Crystal; System; Theory; Remark; Result
model SiOCH: methylated a-SiO2, 2.8 Si-CH3 nm⁻², 1.4 OH nm⁻²; "tris(dimethylamino)silane adsorbed on a full inhibitor layer of (dimethylamino)trimethylsilane (bound by SiMe3(NMe2) + H* → SiC3H9* + C2H7N; 0.7 per nm²), in-plane cell area 1.45 nm²"; rev-vdW-DF2//r2SCAN+rVV10; "not checked against measurements; one patch of a glass that a learned potential made; the slab may have a lower form"; energy change on adsorption of the intact molecule (negative if bound) -0.70 eV
clean ruthenium (0001) surface; "reaction Hf(MeCp)2Me2 → Hf(MeCp)Me2* + MeCp* (Hf(MeCp)2Me2 = dimethylbis(methylcyclopentadienyl)hafnium) at a full inhibitor layer of butanethiol (bound by BuSH → C4H9S* + ½ H2; 5.7 per nm²), surface cell area 1.57 nm², p = 10 Pa"; transition-state theory on rev-vdW-DF2//r2SCAN+rVV10; "not checked against measurements; a surface atom is drawn up, over an unknown barrier; from a constrained structure, not a true saddle; the top may be a constrained point on the way into the layer; with estimated vibrations"; log k (base 10, k in s⁻¹) for the surface reaction from the adsorbed state at 250 °C -55.7
bare W(110); "reaction C4H9S* → C4H9* + S* at a full inhibitor layer of butanethiol (bound by BuSH → C4H9S* + ½ H2; 6.1 per nm²), 1.48 nm² cell"; transition-state theory on r2SCAN+rVV10; "this method missed its lab check on layers' densities and losses; with estimated vibrations"; "forward activation energy from the Arrhenius equation at 250 °C 0.44 eV; log10(A/s⁻¹) for the forward reaction at 250 °C 13.0; log10(kf/s⁻¹) at 250 °C 8.8; log10 of the site-normalized forward reaction rate in s⁻¹ at 250 °C, treating the reaction as irreversible 8.8"
clean (100) surface of TiN; "reaction ZnEt2 → ZnEt* + Et* (ZnEt2 = diethylzinc) at a full inhibitor layer of aniline (bound by aniline → C6H6N* + ½ H2; 4.5 per nm²), surface cell area 1.78 nm², p = 10 Pa"; transition-state theory on rev-vdW-DF2//r2SCAN+rVV10; "not checked against measurements; with estimated vibrations"; log k (base 10, k in s⁻¹) for the surface reaction from the adsorbed state at 250 °C -6.8
amorphous HfO2 surface with an OH density of 6.7 nm⁻²; "tris(cyclopentadienyl)lanthanum adsorbed on a full inhibitor layer of aniline (bound by aniline + OH* → C6H6N* + H2O; 4.2 per nm²), surface cell area 1.19 nm², p = 10 Pa"; transition-state theory on ωB97M-V//r2SCAN+rVV10; "not checked against measurements; one patch of a glass that a learned potential made; with estimated vibrations"; log10(equilibrium coverage) of the molecularly adsorbed species at 250 °C, as a fraction of sites and with reactions neglected -3.5
clean copper (110) surface; "reaction [C6H6N]* + HfCl4 → Cl* + [C6H6N]HfCl3* at a full inhibitor layer of aniline (bound by aniline → C6H6N* + ½ H2; 3.7 per nm²), in-plane cell area 1.08 nm²"; r2SCAN+rVV10; "not checked against measurements; the top may be a constrained point on the way into the layer"; "apparent barrier (transition state vs. separated reactants) 0.11 eV; activation energy from the adsorbed state 0.80 eV"